| formula | method | remark | result |
|---|---|---|---|
| conversion of adsorbed CH3C and adsorbed oxygen into adsorbed CH2C and adsorbed OH on Ru(10-11) | harmonic transition-state theory on r2SCAN+rVV10//rev-vdW-DF2 | the same calculation in rev-vdW-DF2 missed its lab check on barriers | log10 of the forward rate constant in s⁻¹ (200 °C, per site at unit coverages) -2.4; log10 of the forward rate constant in s⁻¹ (300 °C, per site at unit coverages) 0.2; log10 of the forward rate constant in s⁻¹ (400 °C, per site at unit coverages) 2.1; log10 of the backward rate constant in s⁻¹ (300 °C, per site at unit coverages) 5.4 |
| the reaction CF3C(O)O* → CF3* + CO2* on Rh(111) | harmonic transition-state theory on optB88-vdW//rev-vdW-DF2 | the same calculation in rev-vdW-DF2 missed its lab check on barriers | log10 of the forward rate constant in s⁻¹ (200 °C) -5.9; log10 of the forward rate constant in s⁻¹ (300 °C) -2.6; log10 of the forward rate constant in s⁻¹ (400 °C) -0.2; log10 of the backward rate constant in s⁻¹ (300 °C, per site at unit coverages) -5.2 |
| reaction [CH3][N]1[Si]2[N]([CH3])[C]12[CH3]* → cyclo[C(CH3)(NCH3)N(CH3)Si]* on Ir(111) | harmonic transition-state theory on rev-vdW-DF2 | this method missed its lab check on barriers; only an estimate, as no saddle converged; further bonds break past the saddle | log10 of the forward rate constant in s⁻¹ (200 °C) -2.0; log10 of the forward rate constant in s⁻¹ (300 °C) 0.2; log10 of the forward rate constant in s⁻¹ (400 °C) 1.8; log10 of the backward rate constant in s⁻¹ (300 °C) 7.9 |
| SiH2OH* → SiHOH* + H* on Mo(110) | harmonic transition-state theory on optB88-vdW//rev-vdW-DF2 | the same calculation in rev-vdW-DF2 missed its lab check on barriers | log10 of the forward rate constant in s⁻¹ (200 °C) 12.7; log10 of the forward rate constant in s⁻¹ (300 °C) 12.9; log10 of the forward rate constant in s⁻¹ (400 °C) 13.0; log10 of the backward rate constant in s⁻¹ (300 °C, per site at unit coverages) 8.7 |
| reaction Nb(CH3NCH2)(N(CH3)2)* → Nb(N(CH3)2)* + CH3NCH2* on Si-terminated NbSi2(10-12) | harmonic transition-state theory on RPBE//rev-vdW-DF2 | the saddle has no imaginary mode on a rigid slab | log10 of the forward rate constant in s⁻¹ (200 °C) 3.1; log10 of the forward rate constant in s⁻¹ (300 °C) 4.9; log10 of the forward rate constant in s⁻¹ (400 °C) 6.3; log10 of the backward rate constant in s⁻¹ (300 °C, per site at unit coverages) 3.5 |
| the reaction SiH3* → SiH2* + H* on Si-terminated hexagonal MoSi2(10-11) | harmonic transition-state theory on RPBE//rev-vdW-DF2 | - | log10 of the forward rate constant in s⁻¹ (200 °C) 12.7; log10 of the forward rate constant in s⁻¹ (300 °C) 12.7; log10 of the forward rate constant in s⁻¹ (400 °C) 12.7; log10 of the backward rate constant in s⁻¹ (300 °C, per site at unit coverages) 9.1 |
| reaction AlH3I* + Cu* → AlH2I* + CuH* on Cu(111) | harmonic transition-state theory on RPBE//rev-vdW-DF2 | a bond is so stretched that an adsorbate may be little more than its pieces | log10 of the forward rate constant in s⁻¹ (200 °C, per site at unit coverages) 10.9; log10 of the forward rate constant in s⁻¹ (300 °C, per site at unit coverages) 11.3; log10 of the forward rate constant in s⁻¹ (400 °C, per site at unit coverages) 11.6 |